Q: What does AM05 give for Al substituting for Zn (12-fold site) in Hf3Zn3N (Fd-3m) (1 in 12)?
A: The near-Fermi-level density of states (DOS, window half-width ≈ 0.4 eV) is 0.579 states/eV per atom.